First-principles data

## Y₃HfGa₁₂ (space group P4/mmm)
r2SCAN results
spectral width of the hyperbolic regime: 0.00 eV
average interband contribution to Im(ε) in the 800–2500 nm range: 43

## La₈RuAg₂ (space group C2/m)
r2SCAN results
spectral width of the hyperbolic regime: 0.00 eV
average interband contribution to Im(ε) in the 800–2500 nm range: 50

## ZrPt₅Zn₄ (space group P4/mmm)
r2SCAN results
spectral width of the hyperbolic regime: 0.00 eV
average interband contribution to Im(ε) in the 800–2500 nm range: 31

## Zn4GaAl7 (space group P-3m1)
r2SCAN results
spectral width of the hyperbolic regime: 0.00 eV
average interband contribution to Im(ε) in the 800–2500 nm range: 67

## Hf₄AuGa₃ (space group Pmm2)
r2SCAN results
spectral width of the hyperbolic regime: 0.00 eV
average interband contribution to Im(ε) in the 800–2500 nm range: 33

## Y₂Pd₃CuSn₄ (space group P4̄m2)
r2SCAN results
spectral width of the hyperbolic regime: 0.00 eV
average interband contribution to Im(ε) in the 800–2500 nm range: 26

## ZnIn₁₂Bi₃ (space group P4/mmm)
r2SCAN results
spectral width of the hyperbolic regime: 0.00 eV
average interband contribution to Im(ε) in the 800–2500 nm range: 91

## Hf₂Ni₉As (space group P4/mmm)
r2SCAN results
spectral width of the hyperbolic regime: 0.00 eV
average interband contribution to Im(ε) in the 800–2500 nm range: 38

## Zn₄Ga₄Al (space group I4/mmm)
r2SCAN results
spectral width of the hyperbolic regime: 0.00 eV
average interband contribution to Im(ε) in the 800–2500 nm range: 71

## SrPd3As2 (space group C2/m)
r2SCAN results
spectral width of the hyperbolic regime: 0.00 eV
average interband contribution to Im(ε) in the 800–2500 nm range: 38

## AgAuIn₂ (space group Amm2)
r2SCAN results
spectral width of the hyperbolic regime: 0.00 eV
average interband contribution to Im(ε) in the 800–2500 nm range: 55

## PaSi2 (space group P6/mmm)
r2SCAN results
spectral width of the hyperbolic regime: 0.00 eV
average interband contribution to Im(ε) in the 800–2500 nm range: 46

## YMg4Au (space group P-62m)
r2SCAN results
spectral width of the hyperbolic regime: 0.00 eV
average interband contribution to Im(ε) in the 800–2500 nm range: 47

## Mg₄ZnIn₃ (space group P4/mmm)
r2SCAN results
spectral width of the hyperbolic regime: 0.00 eV
average interband contribution to Im(ε) in the 800–2500 nm range: 24

## BaMgAgAl₂ (space group Imm2)
r2SCAN results
spectral width of the hyperbolic regime: 0.00 eV
average interband contribution to Im(ε) in the 800–2500 nm range: 28

## Y₂Ni₃Ga₄Al (space group P4̄m2)
r2SCAN results
spectral width of the hyperbolic regime: 0.00 eV
average interband contribution to Im(ε) in the 800–2500 nm range: 33